At the r2SCAN+U+rVV10 level, Cs2CoCl5 (P4/mmm) shows a density of 3.31 g/cm³ and an energy above the lowest-energy combination of other phases of 55 meV atom⁻¹. At the r2SCAN+U level, NiCrF6 (I4/m) shows a density of 3.55 g/cm³ and an energy above the lowest-energy combination of other phases of 26 meV atom⁻¹. According to r2SCAN+rVV10, Sr2PtH2 (I4/mmm) has a density of 6.47 g/cm³, an energy above the lowest-energy combination of other phases of 105 meV atom⁻¹ and an E_coh of 3.58 eV atom⁻¹. According to r2SCAN meta-GGA, Ba2Sr2Fe4O11 (P4/mmm) has a density of 5.91 g/cm³, an E_coh of 5.32 eV atom⁻¹ and an electronic density of states at the Fermi level N(EF) of 0.092 per eV per atom. According to r2SCAN+rVV10, RhTeI (P63mc) has a density of 7.13 g/cm³, an energy above the lowest-energy combination of other phases of 23 meV atom⁻¹ and an E_coh of 3.66 eV atom⁻¹. At the r2SCAN meta-GGA level, TiNb6Be (Pm-3) shows a density of 7.47 g/cm³, an energy above the lowest-energy combination of other phases of 104 meV atom⁻¹, an E_coh of 5.83 eV atom⁻¹ and an electronic density of states at the Fermi level N(EF) of 1.07 per eV per atom. At the r2SCAN meta-GGA level, Cs4Pb2Sn3 (P2_1) shows a density of 4.89 g/cm³ and an E_coh of 2.36 eV atom⁻¹. At the r2SCAN meta-GGA level, KNaBa2F6 (Fm-3m) shows a density of 4.38 g/cm³, an energy above the lowest-energy combination of other phases of 307 meV atom⁻¹ and an E_coh of 4.51 eV atom⁻¹. According to r2SCAN meta-GGA, hexagonal MnCoGe (P6_3/mmc) has a density of 8.10 g/cm³, an energy above the lowest-energy combination of other phases of 67 meV atom⁻¹, an E_coh of 4.12 eV atom⁻¹ and an electronic density of states at the Fermi level N(EF) of 0.37 per eV per atom. At the GGA-PBE level, YbPt2Sb (P63/mmc) shows a density of 13.77 g/cm³, an energy above the lowest-energy combination of other phases of 68 meV atom⁻¹, an E_coh of 4.65 eV atom⁻¹ and an electronic density of states at the Fermi level N(EF) of 1.21 per eV per atom. According to r2SCAN+rVV10, C2ONBr (P-1) has a density of 2.43 g/cm³, an energy above the lowest-energy combination of other phases of 487 meV atom⁻¹ and an E_coh of 4.85 eV atom⁻¹. At the rev-vdW-DF2 level, CdI2-type titanium(IV) telluride shows a density of 6.32 g/cm³ and an electronic density of states at the Fermi level N(EF) of 0.52 per eV per atom. When it is measured, the density is 6.28 g/cm³. At the GGA-PBE level, CsFeS2 (I-42d) shows a density of 3.65 g/cm³, an energy above the lowest-energy combination of other phases of 102 meV atom⁻¹ and an E_coh of 3.74 eV atom⁻¹. Experiment gives CsFeS2 (Immm) a density of 3.64 g/cm³ (X-ray density, X-ray diffraction). According to r2SCAN meta-GGA, Li5Ni2H13 (P4/m) has a density of 1.59 g/cm³, an energy above the lowest-energy combination of other phases of 84 meV atom⁻¹ and an E_coh of 2.58 eV atom⁻¹. According to r2SCAN+rVV10, LuAuTe2 (P-3m1) has a density of 9.62 g/cm³, an energy above the lowest-energy combination of other phases of 166 meV atom⁻¹ and an E_coh of 4.14 eV atom⁻¹. At the GGA-PBE level, PtSnS (Pmn2_1) shows a density of 9.29 g/cm³ and an electronic density of states at the Fermi level N(EF) of 0.05 per eV per atom. Experimentally, PtSnS (orthorhombic) has a density of 10.06 g/cm³ (X-ray density).